formula  case  method  remark  log10 uptake-rate ratio, W(110) over SiOCH, at 150 °C (lower bound)  upper bound on log10 of the uptake-rate ratio, W(110) to SiOCH, at 150 °C
adsorbate-free W(110) against model SiOCH (methylated a-SiO$_2$, 2.8 Si-bound CH$_3$ and 1.4 OH per square nanometre)  initial uptake of bis(ethylcyclopentadienyl)ruthenium after the inhibitor aniline (100 Pa; a layer with a one-molecule gap in each cell wherever it stays), precursor at 10 Pa  transition-state theory on optB88-vdW//r2SCAN+rVV10 (no better than guessing on published processes)  r2SCAN+rVV10 missed its lab check on sticking probabilities; first steps on ideal surfaces, not a film's selectivity; one patch of a glass that a learned potential made; the limits are for a further step that takes 1 s or no time; the slab may have a lower form; this approach missed its lab check on selectivity; uptake on SiOCH is rough; uptake on W(110) may be too high  14.4  18.1